Simulation summary

DFT-PBEsol run on CrTa5 (Cmmm), neutral missing Ta atom (VTa) (site 3 of 3), 24-atom supercell, Ta-rich conditions finished: defect formation energy = 2.86 eV
PET-OMAD-S (machine-learned potential) run on Cu3Ti (P63/mmc), (10-10) face, slab thickness = 9.2 Å finished: surface energy = 1.65 J/m2
DFT-PBEsol run on Cs2NH5 (Cm), (010) face, slab thickness = 8.8 Å finished: ionization energy = 3.22 eV
DFT-r2SCAN run on ZnSrC2O6 (R-3), P incorporated on the O sublattice (PO), substituted fraction x = 1/24 finished: net spin moment of the cell = 1 μB, largest spin moment on one atom = 0.254 μB
DFT-HSE06 run on Cu7CaO12 (Im-3), neutral interstitial N atom (N_i), 40-atom cell, μi = μi(pure element) (remark: doubtful: it includes the strain energy of another functional's geometry) finished: defect formation energy = 1.52 eV
AM05 run on ordered Y2Ru3Si0.5Ge4.5 (P-1), near configuration finished: calculated gap between filled and empty levels = 0.000 eV
DFT-r2SCAN run on Al3Au8La3 (P-1), neutral missing La atom (VLa) (8-fold site), 28-atom cell, μi = μi(pure element) finished: defect formation energy = 3.42 eV
DFT-HSE06 run on Pd2Pt9Ru (P4/mmm), Cu incorporated on the Pt sublattice (CuPt) (site 1 of 4), substituted fraction x = 1/18 finished: density of states within about 0.4 eV of the Fermi level = 0.938 states/eV per atom